Calculated properties

Compound  System  Method  Remark  Result
α-cristobalite SiO2(101) surface with a single-silanol density of 4.9 nm⁻²  reaction O-Fe(C5H5)* + NH3 → O-Fe(NH2)* + CpH (co-reactant's ligand exchange; following O-H* + FeCp2 → O-Fe(C5H5)* + CpH; the grafted Fe is bonded to one O and one OH of the surface), lateral cell area of 1.63 nm²  HSE06-D3(BJ)//r2SCAN+rVV10  not checked against measurements  reactant adsorption energy (negative if bound) -0.97 eV; ΔE_rxn from the separated reactants to the separated products 0.64 eV; reaction energy ΔE, separated reactants → separated products, at the most favorable site found 0.55 eV; reaction energy ΔE, separated reactants → adsorbed products (before desorption) -0.19 eV; energy needed to release the adsorbed product into the gas phase 0.82 eV
H-covered Ge(001)-2×1  reaction SnH4(g) + H* → SnH3* + H2(g) (exchange with a surface group; the two bonds swap partners) at a surface Ge atom, 2.56 nm² cell  HSE06-D3(BJ)//r2SCAN+rVV10 with a CCSD(T) cluster correction  not checked against measurements  reactant adsorption energy (negative if bound) -0.35 eV; ΔE_rxn from the separated reactants to the separated products -0.76 eV; reaction energy ΔE, separated reactants → adsorbed products (before desorption) -0.78 eV; energy needed to release the adsorbed product into the gas phase 0.02 eV
β-Si3N4(0001) with a mixed termination of 6.0 NH and 6.0 F per nm²  etch step (*N)SiF3 + CH3F(g) → *N(CH3) + SiF4(g) (CH3F breaking the last Si-N back bond; once the site has reacted with 2 HF), 1.50 nm² slab model  HSE06-D3(BJ)//r2SCAN+rVV10 with a CCSD(T) cluster correction  not checked against measurements  E_ads of the reactant (negative if bound) -0.35 eV; ΔE (separated reactants → separated products) -0.81 eV; energy of the adsorbed products relative to the separated reactants -1.13 eV; energy required to desorb the volatile reaction product 0.32 eV
OH-functionalized amorphous HfO2 (6.7 groups/nm²)  reaction O-H* + AlMe2Cl → O-AlMeCl* + CH4 (first ligand exchange), lateral cell size 1.19 nm²  r2SCAN+rVV10  not checked against measurements; includes a rearrangement of the surface; one patch of a glass that a learned potential made; other bonds change too  E_ads before reaction (negative = bound) -2.25 eV
bare rutile TiO2(110)  etch step *TiF + HF(g) → *TiF-F + H (on 1 O) (HF splitting its H-F bond; once the site has reacted with 1 HF), 1.15 nm² cell  r2SCAN+rVV10  not checked against measurements; sensitive to the slab's thickness  reactant adsorption energy before reaction (negative means binding) -0.95 eV; energy change from the separated reactants to the product -0.41 eV
AlN (000-1) face covered with adsorbed hydrogen  reaction Mg(C5H5)2(g) + H* → MgC5H5* + C5H6(g) (exchange with a surface group; the molecule's C atom bonds to the surface group's H atom, and the rest of the molecule stays on the surface) at a surface N atom, 0.75 ML H coverage, 1.00 nm² surface cell  r2SCAN+rVV10  not checked against measurements  reactant adsorption energy (negative if bound) -0.97 eV; reaction energy ΔE, separated reactants → adsorbed products (before desorption) -0.59 eV; energy needed to release the adsorbed product into the gas phase 0.61 eV
amorphous Al2O3 with 7.2 OH per nm²  reaction O-H* + Si2Cl6 → O-Si(SiCl3)Cl2* + HCl (first ligand exchange; SiCl3 = trichlorosilyl), 1.11 nm² cell  HSE06-D3(BJ)//r2SCAN+rVV10  not checked against measurements; one patch of a glass that a learned potential made; other bonds change too  reactant adsorption energy (negative if bound) -1.58 eV; ΔE_rxn from the separated reactants to the separated products -1.47 eV; reaction energy ΔE, separated reactants → adsorbed products (before desorption) -1.93 eV; energy needed to release the adsorbed product into the gas phase 0.46 eV
bare Re(0001)  reaction SiH2Cl2 → SiH2Cl* + Cl* (dissociative adsorption), 1.05 nm² cell  RPBE//r2SCAN+rVV10  not checked against measurements  reactant adsorption energy (negative if bound) -1.55 eV; energy change on going from the separated reactants to the product -2.01 eV
GaF3(01-12) with one added GaF3 unit  ligand transfer F* + SiCl2(CH3)2 → Cl* + SiFCl(CH3)2, which hands Cl to the added Ga atom (originally bonded to 6 F), 2.01 nm² cell  HSE06-D3(BJ)//r2SCAN+rVV10  not checked against measurements  reactant adsorption energy before reaction (negative means binding) -0.94 eV; reaction energy before product desorption, relative to the separated reactants -0.36 eV; reaction energy with the surface in its lowest-energy configuration found, separated reactants to separated products -0.79 eV
H-covered Si(001)-(2×1) with rebonded SB step edges, apart from the reacting sites  reaction C2H4(g) → C2H4* (addition to dangling bonds; one C atom bonds to each site) at the two atoms of the upper terrace's last dimer (bare Si and bare Si), lateral cell area of 4.73 nm²  r2SCAN+rVV10  not checked against measurements  reactant adsorption energy (negative if bound) -0.50 eV; energy change on going from the separated reactants to the product -2.37 eV
diamond(100)-(2×1):H, one H on each dimer atom  etch step H2O2(g) → H2O (near the surface, with no covalent bond to it) + O (on a further C and a further H), with the surface's C-H parted (the first reaction of H2O2 near the C-C dimer bond of (*C)2(*CH)CH), A = 1.01 nm² per surface cell  r2SCAN+rVV10  not checked against measurements  reactant adsorption energy before reaction (negative means binding) -0.20 eV; energy change from the separated reactants to the product -3.16 eV
Si0.5Ge0.5(100), with OH on each dimer's Si and H on its Ge, on alternate sides of the row  etch step (*GeH)(*Si)2Si(OH) + HF(g) → (*GeH)(*Si)SiF(OH) + *SiH (HF breaking the Si-Si back bond), at a site where one Si atom starts bonded to O at 1.66, Si at 2.35, Si at 2.37, Ge at 2.47 Å, 1.22 nm² cell  rev-vdW-DF2//r2SCAN+rVV10  not checked against measurements; one random arrangement of the alloy  reactant adsorption energy before reaction (negative means binding) -0.63 eV; energy change from the separated reactants to the product -0.91 eV
hydroxylated h-La2O3(0001) with 10.0 OH/nm²  reaction O-H* + Ta(NMe2)5 → O-Ta(NMe2)4* + HNMe2 (first ligand exchange), lateral cell area of 1.20 nm²  ωB97M-V//r2SCAN+rVV10  not checked against measurements  reactant adsorption energy (negative if bound) -1.36 eV; ΔE_rxn from the separated reactants to the separated products -1.74 eV; reaction energy ΔE, separated reactants → separated products, at the most favorable site found -1.89 eV; reaction energy ΔE, separated reactants → adsorbed products (before desorption) -2.11 eV; energy needed to release the adsorbed product into the gas phase 0.37 eV
bare monoclinic ZrO2(001)  etch step CH2F2(g) → CH2F (on 1 O and 1 Zr) + F (on 2 Zr), with the surface's Zr-O parted (CH2F2 breaking its C-F bond), 1.07 nm² cell  HSE06-D3(BJ)//r2SCAN+rVV10  not checked against measurements; the surface is metastable, as it has a lower form  reactant adsorption energy before reaction (negative means binding) -0.63 eV; energy change from the separated reactants to the product -3.30 eV
bare germanium (001) wafer surface, 2×1 reconstructed  reaction Si2H6(g) → Si2H5* + H* (dissociative adsorption; Si2H5 goes to the Ge atom and H to the B atom) at the two atoms of one dimer (bare Ge and bare B), lateral cell area of 2.56 nm²  r2SCAN+rVV10  not checked against measurements  reactant adsorption energy (negative if bound) -0.53 eV; reaction energy relative to the separated reactants, product at the best site found -1.88 eV
α-AlF3 (01-12) surface with one additional AlF3 unit on it  ligand transfer F* + SiI(CH3)3 → I* + SiF(CH3)3, which hands I to the added Al atom (originally bonded to 5 F), A = 1.92 nm² per surface cell  HSE06-D3(BJ)//r2SCAN+rVV10  not checked against measurements  reactant adsorption energy before reaction (negative means binding) -1.05 eV; reaction energy before product desorption, relative to the separated reactants -0.66 eV; reaction energy with the surface in its lowest-energy configuration found, separated reactants to separated products -0.04 eV